{"compound": "NbZn2Ga", "space_group": "P4/mmm", "system": "point defect Ge(Ga), sublattice concentration 1/8", "method": "r2SCAN", "unit-cell parameter a [angstrom]": 3.873, "length of lattice vector c [angstrom]": 3.995, "mean dopant-site bond length (CN = 12) [angstrom]": 2.778, "relative variation of the volume per atom [%]": 0.054}
{"compound": "SrCa5Pt3Li3", "space_group": "Cm", "method": "HSE06", "average volume per atom [Å³ per atom]": 28.9}
{"compound": "Sc2PbZrO6", "space_group": "Pmn21", "system": "point defect Vac(Pb)×, 40-atom cell, μi = μi(pure element)", "method": "r2SCAN", "E_form [eV]": 3.40}
{"compound": "Ge4SiC", "space_group": "I-4m2", "system": "Al substituting for Ge (next to 2 C and 2 Ge), 1 in 20", "method": "LDA", "density of states within about 0.4 eV of the Fermi energy [states/eV per atom]": 0.125}
{"compound": "Nb2TiSe6", "system": "point defect Cl(Se) (next to 1 Nb and 2 Ti) in a sheet, sublattice concentration 1/18", "method": "vdW-DF-C09", "density of states within about 0.4 eV of the Fermi energy [states/eV per atom]": 0.422}
{"compound": "WMoGe2Si2(010) slab", "space_group": "Amm2", "system": "4.6-Å-thick slab", "method": "HSE06", "remark": "doubtful", "density of states within about 0.2 eV of the Fermi energy [states/eV per atom]": 0.389}
{"compound": "GaAl2N3", "system": "film with its surfaces parallel to the (010) planes, ≈14-Å-thick layer, film plane {110} in the underlying cubic frame, outermost Al exchanged for B", "method": "HSEsol", "valence band maximum below the vacuum level [eV]": 6.61}
{"compound": "BaPd2Sb2", "system": "film with its surfaces parallel to the (100) planes, slab thickness of about 7 Å", "method": "HSE06", "density of states within about 0.2 eV of the Fermi energy [states/eV per atom]": 0.474}
{"compound": "SrPt2CuSi2", "space_group": "P-3m1", "system": "point defect Ge(Si), sublattice concentration 1/8", "method": "r2SCAN", "density of states within about 0.4 eV of the Fermi energy [states/eV per atom]": 0.316}
{"compound": "Na2CdSiS4", "space_group": "I-42m", "method": "AM05", "electron effective mass [m_0]": 0.29}
{"compound": "Sn3Ge3Se4Te2", "space_group": "Cm", "system": "point defect As(Te) (next to 4 Ge and 2 Sn), sublattice concentration 1/6", "method": "HSE06", "calculated largest gap near EF [eV]": 0.227, "calculated gap between the highest occupied and lowest unoccupied levels [eV]": 0.000}
{"compound": "ScHfPt4In2", "space_group": "P-6m2", "system": "point defect Vac(Sc)×, supercell size: 32 atoms", "method": "HSE06", "density of states within about 0.4 eV of the Fermi energy [states/eV per atom]": 0.428}